Calculated properties

According to r2SCAN+rVV10, a C atom (in C2H5Cl3W; bonded to 3 H and C) of the adsorbed product of the step O-WCl4* + BEt3 → O-WEtCl3* + BEt2Cl (earlier: WCl5 binds at O-H and loses Cl as HCl) on α-cristobalite SiO₂ (101) with silanol number α_OH = 4.9 nm⁻² (single silanols) (surface coverage 0.61 nm⁻²) (remark: the product may have lower forms) has a d_C-H of 1.09 Å, a carbon–carbon bond length of 1.53 Å and a z − z(top heavy atom of the adsorbate-free surface) of 1.8 Å.

At the r2SCAN meta-GGA level, vacancy-mediated migration of Hf in Ru₂Al₃ [I4/mmm] (starting from Hf_Ru + V_Ru, lowest-energy pair with Hf moved to the Al site) (remark: this method missed its lab check; an upper bound) shows an activation energy of diffusion at a fixed vacancy concentration of 2.88 eV.

At the LAK on r2SCAN geometries level, an O atom (bonded to 1 In and 3 Zn; 2.99 Å from the defect) at interstitial H (charge -1; as H on metal; nearest metals Zn at 1.6 Å, In at 1.9 Å, Ga at 3.4 Å, Zn at 3.5 Å and Zn at 3.5 Å) in amorphous In-Ga-Zn oxide (In:Ga:Zn = 2:1:2) (remark: such values missed their lab check; a learned potential made the glass; usually not the lowest form at this charge; the sign means little, as η is near 1) shows a nuclear quadrupole coupling constant C_Q of ¹⁷O of -1.46 MHz.

At the TASK level, H interstitial defect in the vicinity of the orthorhombic HfO₂(100)/a-Al₂O₃ interface (at a depth of 6.3 Å inside orthorhombic HfO₂ measured from interface 2, with 1 O bond(s) in the +1 charge state and 2 Hf bond(s) in the -1 charge state) (remark: one site in one model; a metastable level in HSE06; the H stays a proton, with its electrons on the stack's own atoms; the same calculation in HSE06 missed its lab check) shows a trap energy above the o-HfO₂ valence band maximum, 0/-1 transition of 1.71 eV.

At the HSE06 on r2SCAN geometries level, an O atom (bonded to 2 In and 2 Zn at 1.99 to 2.17 Å) in amorphous In-Zn-O with In:Zn = 1:5 (no defects, quench #4) (remark: such values missed their lab check; a learned potential made the glass) shows a nuclear quadrupole coupling constant C_Q of ¹⁷O of 2.99 MHz.

At the optB86b-vdW level, a ZrS₂/CuGaP₂Se₆ heterostructure (monolayer on polar monolayer) (√3 × √3 R30° on 1 × 1, polar layer strained to fit, switching from the away-from-ZrS₂ to the toward-ZrS₂ dipole state) (remark: not checked against measurements; sensitive to the choice of valence shells) shows a ΔE per unit area of -0.78 meV/Å^2.

At the harmonic transition-state theory on rev-vdW-DF2 level, Si₂H₆* dissociation to SiH₃SiH₂* + H* on F/Ru(0001) with 11.8 F atoms/nm² (periodic surface cell of 1.02 square nanometres) (remark: this method missed its lab check on clean surfaces' barriers; an adsorbed state may be short-lived; the barrier may be too high, as the path starts above the reactants' lowest state; an earlier saddle may be higher) shows a log10 of the reverse rate coefficient in s⁻¹ per surface site at 300 °C, for unit coverages of the reacting species of 5.8.

At the HSE06 ΔSCF on r2SCAN+rVV10 geometries level, an N atom (bonded to 2 C and Zr, and to Al of the surface) of intact adsorbed Zr(NMe2)4 on a-Al₂O₃ functionalized with OH at 7.2 groups/nm² (surface coverage 0.45 nm⁻²) (remark: not checked against measurements; one small patch, and a learned potential made the glass; the surface is metastable, as it has a lower form; at best metastable, as a reacted form is lower) shows a N 1s core-electron binding energy shift (ΔCEBE) from N attached to 2 C and one Zr in gaseous Zr(N(CH3)2)4 of 0.54 eV.

At the HSE06 ΔSCF on r2SCAN geometries level, Ga on Al's site next to Ge on Al's site in wurtzite AlN [P63mc] (charge +1, atom: N with 1 Ge at 1.88 Å, 2 Al at 1.91 Å and 1 Ga at 1.98 Å, 1.9 Å from the defect) (remark: such values missed their lab check) shows a N 1s core-level shift relative to the perfect crystal of 1.25 eV.

At the PBEsol ΔSCF on r2SCAN+rVV10 geometries level, a C atom (bonded to N and 3 C; one of 2 alike) of intact adsorbed SiH2(NHtBu)2 on pristine (1̄11) facet of m-ZrO₂ (surface coverage 0.75 nm⁻²) (remark: its lab check passed, but had no case like this) shows a C 1s BE (vs. E_vac of the adsorbate-free surface, one-point calibration to experiment) of 291.11 eV.

At the PBEsol on r2SCAN+rVV10 geometries level, a (0001) slab in vacuum with 7 cation layers cleaved from bulk wurtzite ZnO (space group P6_3mc) (2×2 cell, 2 OH⁻ on the positive face and 2 H⁺ on the negative face, 1 Be substituting Zn per 36 Å² cell, dopants in the middle layers) (remark: not checked against measurements; sensitive to the arrangement of H; its sign can depend on which middle layer the dopants took) shows a vacuum-level step change ΔΔE_vac (doped minus undoped, positive minus negative side of the polarisation) of 0.16 eV.

According to rev-vdW-DF2, the bond scission of adsorbed SiCl₂CH₃ that gives CH₃* and SiCl₂* on the Si-terminated (110) surface of Mo₅Si₃ (remark: not checked against measurements) has a Δ_rE for separately adsorbed species of -0.12 eV.

At the r2SCAN molecular dynamics level, the recoil ejection of S from the surface of (100) surface of molybdenum, initially bare, with 5.1 sulfur atoms added per square nanometer (PKA: outermost S with 5 S–Mo bonds to the surface, E_PKA = 7.471 eV, direction: outward normal, cell: 0.79 nm², temperature: 0 K, one trajectory) shows a height gained by the sulfur atom after 96.02 fs of 3.53 Å.

According to G0W0@ωB97X-D3(BJ)//ωB97X-D3(BJ), gaseous TaCl4(NHMe) (name: tetrachloro(methylamido)tantalum) (remark: not checked against measurements) has a binding energy of occupied level 19, counted from the highest, with levels of like energy grouped of 27.9 eV.

According to r2SCAN meta-GGA, Al-substituted wurtzite Zn₀.₆₇Mg₀.₃₃O (cation-site fraction 4.17%) with compensating cation vacancies (cation-site fraction 2.08%) (σ = 0, Zn₂₉Mg₁₆Al₂O₄₈ SQS (one configuration), homogeneous P reversal, wurtzite → h-BN-like → inverted wurtzite) (remark: not checked against measurements) has a ferroelectric switching energy barrier of 48.0 meV per formula unit and an E_reversed − E_initial (dopants fixed in place) of -1.9 meV per formula unit.

At the r2SCAN meta-GGA level, an As dangling bond (backed by one Al, one Ga and one In) near the interface of Al₂O₃ on As-terminated In₀.₅Ga₀.₅As(001) (1.0 Å into the In0.5Ga0.5As from interface 2, the lower As-terminated (001) face of In0.5Ga0.5As against Al2O3, total charge +1, reaction: As-H + H in a bond of the channel → bare As + H2) (remark: one path at one site in one model; the bonds that change differ from those named; the climb out of an intermediate well exceeds this barrier; more than one step, with one saddle converged; not checked against measurements) shows an E_a,rev of 0.73 eV.

At the r2SCAN+rVV10 on rescaled r2SCAN geometries level, Pᵢ in Ta₂N [P3̄1m] (host N forced off its site and replaced there by P, exposed to 1 bar P2 gas, compound formation suppressed) (remark: not checked against measurements; the lowest interstitial has a host atom off its site, which may take a high barrier to reach; in the undisturbed crystal it would dissolve less, bind to vacancies more strongly and perhaps move faster) shows a log10 of the phosphorus solubility (atoms per host atom) at 100 °C of -21.8, a log10 of the phosphorus solubility (atoms per host atom) at 400 °C of -14.4 and a log10 of the phosphorus solubility (atoms per host atom) at 800 °C of -10.8.

At the TASK level, an N vacancy with added H near the interface of Si3N4 on Si(001) (2.1 Å into the amorphous Si3N4 from interface 1) (remark: one site in one model; a metastable level in HSE06; the passivant doesn't stay bonded at the defect; the defect moves or rebonds away from this site; the same calculation in HSE06 missed its lab check) shows a thermodynamic transition level ε(+2/+1) relative to the Si valence band maximum of 0.49 eV.

At the r2SCAN + T-matrix and Boltzmann transport level, Ta_C in 4H-SiC [P6₃mc] (4H, C(k) site, q = +3, off-center Ta (vacancy-interstitial-like), no phonon-carrier scattering, orientational average) (remark: this method missed its lab check on dopants that give free carriers; the defect's scattering is probably a little low; rough, as it's largely extrapolated to long waves) shows a κ_lat(300 K) at a defect concentration of 1×10²¹ cm⁻³ of 28.9 W/(m·K).

According to HSE06 hybrid DFT, Ge_Zn in sphalerite ZnSe (defect charge of +2) has a direction-independent on-site spring constant k of germanium of 12.9 eV/Å².

At the PBEsol ΔSCF on r2SCAN+rVV10 geometries level, a C atom (in C4H9Si; bonded to 2 H and Si, and to Si of the surface; one of 3 alike) of reacted SiMe4 (split into C4H9Si (on Si) and 3 × H (on N)) on clean β-Si₃N₄(0001) surface (surface coverage 0.67 nm⁻²) (remark: not checked against measurements; the surface is metastable, as it has a lower form; other products may be lower) shows a core-level C 1s binding-energy shift (relative to C bonded to 3 H and Si in gaseous SiMe4) of -0.23 eV.

According to BEEF-vdW on rescaled rev-vdW-DF2 geometries, substitutional Hf at the Co site 3.8 Å below the Co/Si-terminated CoSi₂(110) surface (Hf displaced from the lattice site after relaxation) (remark: the same calculation in rev-vdW-DF2 missed its lab check on pure metals) has a Hf_Co defect formation energy (μ_Hf from solid Hf, μ_Co from ferromagnetic bulk Co) of 2.17 eV.

At the r2SCAN meta-GGA level, a Ga atom (bonded to 4 O; 3.48 Å from the defect) at an O vacancy holding one H (charge -1; as H on metal; the missing O was bonded to 1 In, 2 Ga and 1 Zn; nearest metals Ga at 1.8 Å, Ga at 2.2 Å, In at 2.5 Å, Ga at 3.0 Å and Zn at 3.2 Å) in amorphous oxide with a metal composition of In:Ga:Zn = 3:2:1 (remark: such values missed their lab check; a learned potential made the glass; it may ionize in a larger cell; metals trap two of the electrons, and in HSE06 such forms are almost never as stable as charge +1; includes a lasting rearrangement of the glass) shows a C_Q (e²qQ/h) of ⁷¹Ga of -11.5 MHz and an asymmetry parameter of the nuclear quadrupole interaction of 0.67.

At the PBEsol ΔSCF on r2SCAN geometries level, a nearest-neighbor N_S–Ta_Mo pair in 2H-MoS₂ [P6₃/mmc] (2H polytype, at the measured lattice, charge 0, atom: Mo with 1 N at 2.00 Å and 5 S at 2.40 to 2.43 Å, 2.0 Å from the defect) (remark: such values missed their lab check, which had only other elements) shows a Mo 3d core-level shift relative to the perfect crystal of -0.12 eV.